{"formula": "Ca-Sc-Pt compound CaSc₂Pt₃", "sg": "#123", "xc": "DFT (PBEsol)", "energy of formation [eV per atom]": -1.10}
{"formula": "palladium germanide (Pd₇Ge₄)", "sg": "#44", "xc": "BEEF-vdW", "remark": "doubtful: it includes the strain energy of another functional's geometry", "energy of formation [eV per atom]": -0.41}
{"formula": "magnesium scandium germanide (MgSc₂Ge₂)", "sg": "#127", "xc": "PET-MAD-S 1.6 (machine-learned potential)", "energy of formation [eV per atom]": -0.78}
{"formula": "hafnium platinum selenide (HfPt₂Se₆)", "sg": "#12", "xc": "rSCAN", "remark": "doubtful: it includes the strain energy of another functional's geometry", "energy of formation [eV per atom]": -0.77}
{"formula": "tantalum vanadium carbide (TaV₂C₂)", "sg": "#166", "xc": "PET-MAD-S 1.6 (machine-learned potential)", "energy of formation [eV per atom]": -0.64}
{"formula": "RhPdIn2", "sg": "P4/mmm", "case": "P4/mmm order with 67% unlike pairs", "xc": "MACE-MPA-0 (machine-learned potential)", "remark": "doubtful: it relaxed to a cell whose proportions differ from the given one's by over 8%", "energy of formation [eV per atom]": -0.46}
{"formula": "strontium ruthenium platinum oxide (Sr₈RuPtO₁₂)", "sg": "#148", "xc": "MACE-MPA-0 (machine-learned potential)", "energy of formation [eV per atom]": -2.43}
{"formula": "strontium mercury germanide (Sr₂HgGe)", "sg": "#221", "xc": "PBEsol+D3", "remark": "doubtful: it includes the strain energy of another functional's geometry", "energy of formation [eV per atom]": -0.59}